Simulation summary

PBEsol+DMFT predicts that trigonal Fe₂Ga₃ in #164 has a theoretical band-gap energy of 0.00 eV.

PBEsol gives CrPd in P4/mmm a cell volume per atom of 13.4 A^3/atom.

PET-OMat-S (machine-learned potential) predicts that monoclinic K₂PdZn₂Cl₈ in #12 has a formation energy from the elements of -1.41 eV per atom.

PBEsol predicts that orthorhombic lead(II) zirconate in #38 has a theoretical band-gap energy of 2.59 eV.

r²SCAN+D3(BJ)-ATM predicts that triclinic Cd₂Zn₃Te₂O₃ in #1 has a directionally averaged hole effective mass (harmonic mean) of 0.856 m0.

PBEsol gives GaAl4PAs4 in R3m (+2.25% shear strain between [1-100] and [11-20]) a directionally averaged hole effective mass (harmonic mean) of 0.216 m0, a ΔE vs. the undeformed cell of 1.608 meV/atom and a shear component of the stress tensor of 1.020 GPa.

r2SCAN gives Ge3Si2C in P3m1 (at 4 GPa) a cell volume per atom of 17.5 A^3/atom.

r²SCAN+D3(BJ) gives CuO2F in C2221 an electronic DOS in a window of about ±0.2 eV centered on the Fermi energy of 0.145 states/eV per atom.

PBEsol predicts that orthorhombic Ni₃Li in #25 has a mass density of 7.286 g/cm^3, a ⟨dNN⟩ of 2.430 Å, a length of lattice vector a of 2.431 Å, a lattice parameter b of 4.032 Å, a cell parameter along the c axis of 4.255 Å and a mean distance between the lithium site and the 12 closest atoms of 2.455 Å.

PBEsol predicts that rhombohedral Ca₂LaAg₂In₇ in #166 has a cell volume per atom of 24.3 A^3/atom.

HSE06 predicts that trigonal Sr₂CoZnO₂Se₂ in #156 has a magnetization M of 0.38 μ_B/atom.

BEEF-vdW gives orthorhombic BaCu₄Se₃ in #63 (-1.5% biaxial strain parallel to (100)) (remark: doubtful: the gap is so narrow that the bands may be crossed or inverted) a theoretical direct gap Eg,dir of 0.344 eV.

GLLB-SC predicts that monoclinic auric chloride in #14 has a theoretical band-gap energy of 2.57 eV.

LDA gives tetragonal Ba₂SrGaO in #123 an electronic DOS in a window of about ±0.2 eV centered on the Fermi energy of 0.669 states/eV per atom, a G_VRH of 25.32 GPa, an isotropic Young's modulus in the Voigt–Reuss–Hill (VRH) scheme of 63.98 GPa, a c11 of 81.13 GPa, a c12 of 16.76 GPa and a c13 of 31.37 GPa.

CHGNet 0.3.0 (machine-learned potential) gives monoclinic K₂NiPbO₄ in #10 a G_VRH of 34.29 GPa, an isotropic Young's modulus in the Voigt–Reuss–Hill (VRH) scheme of 90.05 GPa, a Poisson's ratio (Hill) of 0.313, a longitudinal wave velocity of the polycrystalline aggregate of 4.671 km s⁻¹, a transverse wave speed cT in a polycrystalline solid of 2.436 km s⁻¹ and a Debye temperature from elastic constants of 331.6 K.

r2SCAN predicts that Al2Ga2N3As in P3m1 (-1.2% uniaxial strain along [0001]) has an electronic DOS in a window of about ±0.2 eV centered on the Fermi energy of 0.084 states/eV per atom, a ΔE vs. the undeformed cell of 1.492 meV/atom and a stress along the uniaxial loading direction (positive for tension) of -2.848 GPa.